DFT results

amorphous Si42C10O64 cell representing H-free SiOC with 9 at.% C, one HCl molecule, one amorphous cell, at its Si7O7 ring bottleneck, nearest atom 2.33 Å from the center in the gas-free matrix, minimum penetrant–matrix distance H–O 2.19 Å | r2SCAN on r2SCAN+rVV10 geometries (remark: not checked against measurements; the glass is a bond-switching model; for the intact gas, which may also react with the glass) | barrier to permeation (highest point of the easiest path through the glass, relative to the free gas): 1.41 eV | barrier to diffusion (highest point of the easiest path through the glass, relative to the lowest site): 1.64 eV
Nb2O5 (amorphous), one H2 molecule | PBE0-D3(BJ) on r2SCAN+rVV10 geometries (remark: not checked against measurements; a learned potential made the glass) | barrier to permeation (highest point of the easiest path through the glass, relative to the free gas, median over 5 cells): 0.69 eV | barrier to diffusion (highest point of the easiest path through the glass, relative to the lowest site, median over 5 cells): 0.83 eV
SiBCN (amorphous, 8 at% H, model formula Si28B24N54C8H10), one Ne atom | PBE0-D3(BJ) on r2SCAN+rVV10 geometries (remark: not checked against measurements; the glass is a bond-switching model; in some cells the top is approximate, as no saddle converged) | barrier to permeation (highest point of the easiest path through the glass, relative to the free gas, median over 5 cells): 0.48 eV | barrier to diffusion (highest point of the easiest path through the glass, relative to the lowest site, median over 5 cells): 0.55 eV
threefold-coordinated (sp²) amorphous BN, one Kr atom | PBE0-D3(BJ) on r2SCAN+rVV10 geometries (remark: not checked against measurements; the glass is a bond-switching model) | barrier to permeation (highest point of the easiest path through the glass, relative to the free gas, median over 5 cells): 4.63 eV | barrier to diffusion (highest point of the easiest path through the glass, relative to the lowest site, median over 5 cells): 4.83 eV
hydrogenated amorphous SiCN with 21 atomic percent hydrogen (simulated as Si46N32C26H28), one Ne atom, at the bottleneck of one simulation cell, in a ring of 8 Si, 4 C and 4 N atoms, centered 1.64 Å from the nearest atom of the unperturbed glass, shortest contact Ne–H 1.97 Å | rev-vdW-DF2 on r2SCAN+rVV10 geometries (remark: not checked against measurements; the glass is a bond-switching model; the top is approximate, as no saddle converged) | barrier to permeation (highest point of the easiest path through the glass, relative to the free gas): 0.89 eV | barrier to diffusion (highest point of the easiest path through the glass, relative to the lowest site): 1.02 eV
methyl-terminated OSG (SiCOH) with Me/Si ≈ 0.33 (Si30C10O55H30 cell), one Cl2 molecule, one amorphous cell, at its Si9O9 ring bottleneck, nearest atom 2.11 Å from the center in the gas-free matrix, minimum penetrant–matrix distance Cl–O 2.58 Å | r2SCAN+rVV10 (remark: not checked against measurements; the glass is a bond-switching model; a lower path may be missing) | barrier to permeation (highest point of the easiest path through the glass, relative to the free gas): 0.83 eV | barrier to diffusion (highest point of the easiest path through the glass, relative to the lowest site): 1.33 eV | zero-point correction to the barrier to permeation: 0.04 eV
compacted SiO2 glass, one Cl2 molecule, one amorphous cell, at its Si8O8 ring bottleneck, nearest atom 2.12 Å from the center in the gas-free matrix, minimum penetrant–matrix distance Cl–O 2.65 Å | PBE0-D3(BJ) on r2SCAN+rVV10 geometries (remark: not checked against measurements; the glass is a bond-switching model; for the intact gas, which may also react with the glass; a lower path may be missing) | barrier to permeation (highest point of the easiest path through the glass, relative to the free gas): 3.70 eV | barrier to diffusion (highest point of the easiest path through the glass, relative to the lowest site): 3.28 eV
amorphous SiOCN with 11% H (modelled as Si40O40N18C10H14), one He atom, at one cell's bottleneck, in a ring of 9 Si, 1 C, 3 N and 5 O atoms, centred 2.14 Å from the nearest atom of the undisturbed glass, closest contact He to H 2.19 Å | r2SCAN+rVV10 (remark: not checked against measurements; the glass is a bond-switching model) | barrier to permeation (highest point of the easiest path through the glass, relative to the free gas): 0.29 eV | barrier to diffusion (highest point of the easiest path through the glass, relative to the lowest site): 0.33 eV | zero-point correction to the barrier to permeation: 0.04 eV
Si28B6P4O75 glass (a borophosphosilicate with Si, B and P in the atomic proportions 14:3:2), one He atom, migration bottleneck in a single cell, within a ring of 4 Si, 1 B, 2 P and 7 O, nearest atom of the unperturbed glass 2.03 Å from the center, He–O the shortest contact at 2.33 Å | r2SCAN+rVV10 (remark: not checked against measurements; the glass is a bond-switching model) | barrier to permeation (highest point of the easiest path through the glass, relative to the free gas): 0.34 eV | barrier to diffusion (highest point of the easiest path through the glass, relative to the lowest site): 0.38 eV | zero-point correction to the barrier to permeation: 0.05 eV
TiO2 (amorphous), one Ar atom, one amorphous cell, at its Ti5O5 ring bottleneck, nearest atom 1.36 Å from the center in the gas-free matrix, minimum penetrant–matrix distance Ar–O 2.40 Å | PBE0-D3(BJ) on r2SCAN+rVV10 geometries (remark: not checked against measurements; a learned potential made the glass) | barrier to permeation (highest point of the easiest path through the glass, relative to the free gas): 3.93 eV | barrier to diffusion (highest point of the easiest path through the glass, relative to the lowest site): 2.77 eV
porous organosilicate glass (SiCOH) with two methyl groups to three Si (modelled as Si27C18O45H54), one H2O molecule, at one cell's bottleneck, centred 2.07 Å from the nearest atom of the undisturbed glass, closest contact H to O 1.98 Å | r2SCAN on r2SCAN+rVV10 geometries (remark: the same calculation in r2SCAN+rVV10 missed its lab check on average over such films; the glass is a bond-switching model) | barrier to permeation (highest point of the easiest path through the glass, relative to the free gas): -0.21 eV | barrier to diffusion (highest point of the easiest path through the glass, relative to the lowest site): 0.12 eV
InGaZnO4 (amorphous), one H2 molecule, migration bottleneck in a single cell, within a ring of 2 Ga, 1 In, 2 Zn and 5 O, nearest atom of the unperturbed glass 1.55 Å from the center, H–O the shortest contact at 1.86 Å | r2SCAN+rVV10 (remark: not checked against measurements; a learned potential made the glass; bonds of the glass change; for the intact gas, which may also react with the glass) | barrier to permeation (highest point of the easiest path through the glass, relative to the free gas): 1.74 eV | zero-point correction to the barrier to permeation: 0.17 eV
phosphosilicate glass (PSG) with P:Si = 1:8 (Si32P4O74 model), one CO2 molecule, closest guest–host pair C···O at 2.46 Å, in one cell's bottleneck centred 2.02 Å from the nearest atom of the glass without the guest | rev-vdW-DF2 on r2SCAN+rVV10 geometries (remark: not checked against measurements; the glass is a bond-switching model; bonds of the glass change; what the saddle joins is unconfirmed; the barrier is only a lower bound for its path) | barrier to permeation (highest point of the easiest path through the glass, relative to the free gas): 0.99 eV | barrier to diffusion (highest point of the easiest path through the glass, relative to the lowest site): 1.46 eV
ZrO2 (amorphous), one He atom, one amorphous cell, at its Zr3O3 ring bottleneck, nearest atom 1.29 Å from the center in the gas-free matrix, minimum penetrant–matrix distance He–O 1.98 Å | PBE0-D3(BJ) on r2SCAN+rVV10 geometries (remark: not checked against measurements; a learned potential made the glass; bonds of the glass change) | barrier to permeation (highest point of the easiest path through the glass, relative to the free gas): 2.16 eV | barrier to diffusion (highest point of the easiest path through the glass, relative to the lowest site): 2.00 eV
Si4O5N2 (amorphous), one Kr atom, passing through a ring of 6 Si, 1 N and 5 O at one periodic cell's bottleneck, centred 1.96 Å from the nearest atom of the undisturbed structure, closest contact 2.61 Å between Kr of the gas and O of the glass | PBE0-D3(BJ) on r2SCAN+rVV10 geometries (remark: not checked against measurements; a learned potential made the glass) | barrier to permeation (highest point of the easiest path through the glass, relative to the free gas): 3.05 eV | barrier to diffusion (highest point of the easiest path through the glass, relative to the lowest site): 3.32 eV
amorphous hydrogenated carbon (a-C:H) containing 36 at.% hydrogen (C96H54 model), one HF molecule, bottleneck in one glass model, ring made of 24 carbon atoms, centred 1.69 Å from the nearest unperturbed host atom, closest guest–host contact H–C at 1.76 Å | r2SCAN on r2SCAN+rVV10 geometries (remark: not checked against measurements; the glass is a bond-switching model) | barrier to permeation (highest point of the easiest path through the glass, relative to the free gas): 0.31 eV | barrier to diffusion (highest point of the easiest path through the glass, relative to the lowest site): 0.75 eV
hydrogenated amorphous silicon nitride (SiN:H) with 20% H (modelled as Si44N62H26), one Xe atom, at one cell's bottleneck, in a ring of 9 Si and 9 N atoms, centred 1.68 Å from the nearest atom of the undisturbed glass, closest contact Xe to H 2.42 Å | rev-vdW-DF2 on r2SCAN+rVV10 geometries (remark: not checked against measurements; the glass is a bond-switching model) | barrier to permeation (highest point of the easiest path through the glass, relative to the free gas): 3.33 eV | barrier to diffusion (highest point of the easiest path through the glass, relative to the lowest site): 3.81 eV
organosilicate glass (SiCOH) with one methyl group to each Si (modelled as Si22C22O33H66), one Ar atom, at one cell's bottleneck, centred 2.17 Å from the nearest atom of the undisturbed glass, closest contact Ar to H 2.64 Å | rev-vdW-DF2 on r2SCAN+rVV10 geometries (remark: not checked against measurements; the glass is a bond-switching model) | barrier to permeation (highest point of the easiest path through the glass, relative to the free gas): 0.34 eV | barrier to diffusion (highest point of the easiest path through the glass, relative to the lowest site): 0.52 eV
hydrogenated amorphous silicon-carbon alloy (a-SiC:H) with 42 at.% H (model composition Si40C44H60), one Ne atom, passing through the bottleneck of one cell (ring of 12 Si and 12 C), centred 1.52 Å from the nearest atom of the undeformed glass, tightest contact Ne to H at 1.95 Å | r2SCAN on r2SCAN+rVV10 geometries (remark: not checked against measurements; the glass is a bond-switching model) | barrier to permeation (highest point of the easiest path through the glass, relative to the free gas): 1.09 eV | barrier to diffusion (highest point of the easiest path through the glass, relative to the lowest site): 1.02 eV
a-SiO2 with OH:Si = 1:6 (Si36O75H6 cell), one NH3 molecule, one amorphous cell, at its Si11O11 ring bottleneck, nearest atom 2.04 Å from the center in the gas-free matrix, minimum penetrant–matrix distance H–O 2.18 Å | r2SCAN+rVV10 (remark: not checked against measurements; the glass is a bond-switching model; one of the path's saddles is unconfirmed, so the barrier may be too low; a lower path may be missing) | barrier to permeation (highest point of the easiest path through the glass, relative to the free gas): -0.11 eV | barrier to diffusion (highest point of the easiest path through the glass, relative to the lowest site): 0.73 eV | zero-point correction to the barrier to permeation: 0.06 eV
amorphous HfSiO4, one H2 molecule, at one cell's bottleneck, in a ring of 2 Hf, 4 Si and 6 O atoms, centred 2.23 Å from the nearest atom of the undisturbed glass, closest contact H to O 2.12 Å | r2SCAN+rVV10 (remark: not checked against measurements; a learned potential made the glass) | barrier to permeation (highest point of the easiest path through the glass, relative to the free gas): 0.31 eV | barrier to diffusion (highest point of the easiest path through the glass, relative to the lowest site): 0.47 eV | zero-point correction to the barrier to permeation: 0.12 eV
amorphous ZrSiO4, one He atom, at one cell's bottleneck, in a ring of 2 Zr, 4 Si and 6 O atoms, centred 1.8 Å from the nearest atom of the undisturbed glass, closest contact He to O 2.10 Å | r2SCAN+rVV10 (remark: this method missed its lab check on average over such films; a learned potential made the glass) | barrier to permeation (highest point of the easiest path through the glass, relative to the free gas): 1.01 eV | barrier to diffusion (highest point of the easiest path through the glass, relative to the lowest site): 0.98 eV | zero-point correction to the barrier to permeation: 0.07 eV
MgSiO3 (amorphous), one H2 molecule, passing through a ring of 4 Mg, 1 Si and 5 O at one periodic cell's bottleneck, centred 1.81 Å from the nearest atom of the undisturbed structure, closest contact 1.87 Å between H of the gas and O of the glass | rev-vdW-DF2 on r2SCAN+rVV10 geometries (remark: not checked against measurements; a learned potential made the glass; bonds of the glass change; counted from a lower form of the glass) | barrier to permeation (highest point of the easiest path through the glass, relative to the free gas): 1.07 eV | barrier to diffusion (highest point of the easiest path through the glass, relative to the lowest site): 1.16 eV
a-Si:H with C_H = 10 at.% (simulation cell: H12Si108), one N2 molecule, at the bottleneck of one cell, 16-membered Si ring, centered 1.34 Å from the nearest atom of the unperturbed glass, shortest contact N–H 2.07 Å | rev-vdW-DF2 on r2SCAN+rVV10 geometries (remark: not checked against measurements; a learned potential made the glass; for the intact gas, which may also react with the glass) | barrier to permeation (highest point of the easiest path through the glass, relative to the free gas): 1.67 eV | barrier to diffusion (highest point of the easiest path through the glass, relative to the lowest site): 1.51 eV
Si2N2O (amorphous), one Ne atom, passing through a ring of 6 Si, 5 N and 1 O at one periodic cell's bottleneck, centred 1.92 Å from the nearest atom of the undisturbed structure, closest contact 2.19 Å between Ne of the gas and O of the glass | rev-vdW-DF2 on r2SCAN+rVV10 geometries (remark: not checked against measurements; a learned potential made the glass) | barrier to permeation (highest point of the easiest path through the glass, relative to the free gas): 1.59 eV | barrier to diffusion (highest point of the easiest path through the glass, relative to the lowest site): 1.73 eV
hydrogenated amorphous SiCN with 39 atomic percent hydrogen (simulated as Si36N22C28H54), one NH3 molecule, closest guest–host pair N···H at 2.02 Å, in one cell's bottleneck centred 1.9 Å from the nearest atom of the glass without the guest | PBE0-D3(BJ) on r2SCAN+rVV10 geometries (remark: not checked against measurements; the glass is a bond-switching model) | barrier to permeation (highest point of the easiest path through the glass, relative to the free gas): 0.17 eV | barrier to diffusion (highest point of the easiest path through the glass, relative to the lowest site): 0.77 eV
OSG network (SiCOH) of composition Si32C16O48H32 whose bridging units are 25% CH2, one H2 molecule | r2SCAN on r2SCAN+rVV10 geometries (remark: not checked against measurements; the glass is a bond-switching model; in some cells the top is approximate, as no saddle converged) | barrier to permeation (highest point of the easiest path through the glass, relative to the free gas, median over 5 cells): 0.33 eV | barrier to diffusion (highest point of the easiest path through the glass, relative to the lowest site, median over 5 cells): 0.37 eV
Si3N4 (amorphous), one He atom | r2SCAN on r2SCAN+rVV10 geometries (remark: not checked against measurements; a learned potential made the glass) | barrier to permeation (highest point of the easiest path through the glass, relative to the free gas, median over 5 cells): 2.25 eV | barrier to diffusion (highest point of the easiest path through the glass, relative to the lowest site, median over 5 cells): 2.08 eV
GeS2 (amorphous), one Ar atom, closest guest–host pair Ar···S at 3.02 Å, in one cell's bottleneck centred 2.53 Å from the nearest atom of the glass without the guest | rev-vdW-DF2 on r2SCAN+rVV10 geometries (remark: not checked against measurements; a learned potential made the glass; the top is approximate, as no saddle converged) | barrier to permeation (highest point of the easiest path through the glass, relative to the free gas): 0.59 eV | barrier to diffusion (highest point of the easiest path through the glass, relative to the lowest site): 0.85 eV
Al3O3N (amorphous), one He atom, passing through a ring of 4 Al, 1 N and 3 O at one periodic cell's bottleneck, centred 0.97 Å from the nearest atom of the undisturbed structure, closest contact 1.87 Å between He of the gas and O of the glass | r2SCAN on r2SCAN+rVV10 geometries (remark: not checked against measurements; a learned potential made the glass; bonds of the glass change) | barrier to permeation (highest point of the easiest path through the glass, relative to the free gas): 2.25 eV | barrier to diffusion (highest point of the easiest path through the glass, relative to the lowest site): 1.86 eV